We ran DFT (r2SCAN) on rock-salt TmN and found that its formation energy is -2.13 eV/atom. In the lab, it shows a formation enthalpy of -334 kJ/mol, or -1.73 eV/atom (rock salt). We ran DFT (r2SCAN) on SrAg4Si2 [Cmmm] and found that its formation energy is -0.19 eV/atom. When FeC3O3S [P-1] is calculated with DFT (r2SCAN), the formation energy is -0.67 eV/atom. When NaV(HAsO4)(AsO4) [Pc] is calculated with r2SCAN+U, the formation energy is -1.68 eV/atom. When Ca3V2O8 [Cmce] is calculated with r2SCAN0, the formation energy is -3.07 eV/atom. As measured, Ca3V2O8 (R3c) has a formation enthalpy of -3782.5 kJ/mol (298 K). When CaCu3Fe2Sb2O12 [Pn-3] is calculated with r2SCAN+U+rVV10, the formation energy is -1.64 eV/atom. When NdCo2Ge2 [I4/mmm] is calculated with r2SCAN+rVV10, the formation energy is -0.57 eV/atom. We ran r2SCAN+rVV10 on Cs2PdBi2 [Cmcm] and found that its formation energy is -0.51 eV/atom.